First-principles data

crystal & system & functional & remark & thermochemical threshold at 0 K [eV] \\
\hline
gas-phase dissociative ionization e⁻ + NbF4(NHMe) → NbF4 + NHMe⁺ (rearranged) + 2 e⁻ & - & r2SCAN-D4//ωB97X-D3(BJ) & not checked against measurements & 9.50 \\
gas-phase dissociative ionization e⁻ + nHexNH2 → CH3CH2CH2CH2CH2CHNH2⁺ + H + 2 e⁻ & parent molecule: hexylamine & B2GP-PLYP-D3(BJ)//ωB97X-D3(BJ) & this method's mean absolute error is over its lab check's limit & 9.26 \\
dissociative electron attachment to gas-phase TaCl3I yielding TaCl3⁻ + I & - & CCSD(T)//ωB97X-D3(BJ) & not checked against measurements; a ground state's spin is unsure & 1.52 \\
the gas-phase dissociative electron attachment e⁻ + CHF2CF2CHF2 → CHF2CF2⁻ + CHF2 & parent molecule: 1,1,2,2,3,3-hexafluoropropane & B2GP-PLYP-D3(BJ)//ωB97X-D3(BJ) & not checked against measurements & 2.30 \\
gas-phase dissociative electron attachment e⁻ + AlF3(NCMe) → AlF3⁻ + MeCN & NCMe: acetonitrile & CCSD(T)//ωB97X-D3(BJ) & not checked against measurements & 0.41 \\
dissociative ionization of gaseous CH2SiH3 to SiH3⁺ + CH2 + 2e⁻ by electron impact & parent molecule: silylmethyl radical & PBE0-D3(BJ)//ωB97X-D3(BJ) & not checked against measurements & 12.30 \\
dissociative electron attachment to gas-phase TeO2Br yielding TeO2⁻ + Br & - & PBE0-D3(BJ)//ωB97X-D3(BJ) & not checked against measurements & -1.32 \\
the gas-phase ion-pair formation e⁻ + InH2Et → InH2⁻ + C2H5⁺ + e⁻ & - & PBE0-D3(BJ)//ωB97X-D3(BJ) & not checked against measurements & 9.22 \\
gas-phase ion-pair formation e⁻ + SiCl2(NEtMe) → SiCl2⁻ + NEtMe⁺ (rearranged) + e⁻ & - & ωB97M-V//ωB97X-D3(BJ) & not checked against measurements & 6.21 \\
gas-phase dissociative ionization e⁻ + TiCp(NH2) → TiCp⁺ + NH2 + 2 e⁻ & - & PBE0-D3(BJ)//ωB97X-D3(BJ) & not checked against measurements & 9.64 \\
electron-impact ion-pair formation from gas-phase SO(OH)2 yielding SO(OH)⁺ and OH⁻ & parent molecule: sulfurous acid & B2GP-PLYP-D3(BJ)//ωB97X-D3(BJ) & not checked against measurements & 10.07 \\
the gas-phase dissociative ionization e⁻ + tBuNHNH2 → (CH3)3CNNH2 + H⁺ + 2 e⁻ & parent molecule: tert-butylhydrazine & CCSD(T)//ωB97X-D3(BJ) & - & 17.01 \\
gas-phase dissociative electron attachment e⁻ + GeCl2(NMe2) → GeCl2⁻ + NMe2 & - & r2SCAN-D4//ωB97X-D3(BJ) & not checked against measurements & -0.26 \\
process e⁻ + GeCl(NH2)3 → GeCl(NH2)2 + NH2⁻ (dissociative attachment, gas phase) & - & PBE0-D3(BJ)//ωB97X-D3(BJ) & not checked against measurements & 3.02 \\
the gas-phase dissociative electron attachment e⁻ + WO(NH2)2 → W(NH2)2⁻ + O & - & B2GP-PLYP-D3(BJ)//ωB97X-D3(BJ) & not checked against measurements & 7.57 \\
gas-phase dissociative electron attachment e⁻ + La(iPrCp)3 → La(iPrCp)2⁻ + iPrCp & - & ωB97M-V//ωB97X-D3(BJ) & not checked against measurements; a ground state's spin is unsure; spin-contaminated & 4.11 \\
gas-phase dissociative electron attachment e⁻ + GaMe(OH2) → Ga(OH2)⁻ (as loosely held pieces) + CH3 & - & CCSD(T)//ωB97X-D3(BJ) & not checked against measurements & 2.24 \\
the gas-phase ion-pair formation e⁻ + Ni(CO)(CNMe) → Ni(CNMe)⁻ + CO⁺ + e⁻ & CNMe: methyl isocyanide & PBE0-D3(BJ)//ωB97X-D3(BJ) & not checked against measurements; the double hybrid and the other functionals disagree & 15.89 \\
gas-phase dissociative ionization e⁻ + SnH2(NHMe2) → SnH(NHMe2)⁺ + H + 2 e⁻ & - & ωB97M-V//ωB97X-D3(BJ) & not checked against measurements & 8.68 \\
the gas-phase dissociative ionization e⁻ + GeH2MeCl → GeH2Cl⁺ + CH3 + 2 e⁻ & - & r2SCAN-D4//ωB97X-D3(BJ) & not checked against measurements & 11.22 \\
gas-phase EI fragmentation SnClI + e⁻ → [SnI]⁺ + Cl + 2e⁻ & - & PBE0-D3(BJ)//ωB97X-D3(BJ) & not checked against measurements & 10.83 \\
W(CO)4⁻ + PH3⁺ ion-pair channel of gas-phase W(CO)4(PH3) under electron impact & - & ωB97M-V//ωB97X-D3(BJ) & not checked against measurements & 9.55 \\
the gas-phase ion-pair formation e⁻ + SbCl5 → SbCl4⁺ + Cl⁻ + e⁻ & - & B2GP-PLYP-D3(BJ)//ωB97X-D3(BJ) & not checked against measurements & 7.03 \\
dissociative ionization of gaseous MoO(NH2) to MoO⁺ + NH2 + 2e⁻ by electron impact & - & B2GP-PLYP-D3(BJ)//ωB97X-D3(BJ) & not checked against measurements; a ground state's spin is unsure & 11.46 \\